Calculated properties

[r2SCAN meta-GGA] Li3Sn2 [P21/m], 119Sn Mössbauer spectrum: mean IS (vs. CaSnO₃ or SnO₂) = 2.15 mm/s
[r2SCAN meta-GGA] Sc5Ni4Ga [P4/mmm]: calculated band gap = 0.00 eV
[r2SCAN meta-GGA] Mo₃C₂ [R-3c]: avg. Bader charge (Mo) = 1.02 e, avg. Bader charge (C) = -1.53 e
[r2SCAN+rVV10] C₁₂H₁₂F₃NO₃S [P1]: ∂Eg/∂p = -82.4 meV/GPa, calculated dE_g/d ln V = 1.04 eV, calculated volume deformation potential of the minimum direct band gap = 1.01 eV, K = 12.7 GPa
[r2SCAN+rVV10] PaHSeBr [R3m]: bulk elastic modulus = 36 GPa
[r2SCAN meta-GGA] ordered In₀.₁₂₅Ga₀.₈₇₅As [F-43m]: ratio of bulk to shear moduli (K/G) = 1.59, vl = 4.91 km s⁻¹, shear sound velocity = 2.88 km s⁻¹, vm = 3.19 km s⁻¹, Debye temperature = 332 K, minimum lattice thermal conductivity = 0.72 W/mK
[r2SCAN meta-GGA] Pd₃CuGa₂ [Ibam]: avg. Bader charge (Pd) = -0.38 e, avg. Bader charge (Cu) = 0.06 e, avg. Bader charge (Ga) = 0.54 e
[r2SCAN meta-GGA] FePd₃ [R-3m]: Fe 3d orbital occupancy per atom = 6.5, Fe 3d-band center vs. EF (occupied states) = -3.47 eV, Pd 4d orbital occupancy per atom = 9.3, Pd 4d-band center vs. EF (occupied states) = -2.79 eV
[HSE06 hybrid DFT] PbCPH₆Br₃ [Pm]: calculated band gap = 2.45 eV
[r2SCAN meta-GGA] Ni₅SnGe [P4/mmm]: avg. Bader charge (Ni) = -0.12 e, avg. Bader charge (Sn) = 0.55 e, avg. Bader charge (Ge) = 0.07 e
[r2SCAN meta-GGA] Ag₂CoTi₂S₆ [C2/m]: S 3p orbital occupancy per atom = 4.7, mean energy of the filled sulfur 3p states measured from the valence band edge = -3.63 eV
[HSE06 hybrid DFT] Tl3F4 [R-3m]: calculated lowest direct bandgap = 3.87 eV, bandgap calculated with spin–orbit coupling (SOC) = 3.78 eV, calculated SOC-corrected minimum direct gap = 3.84 eV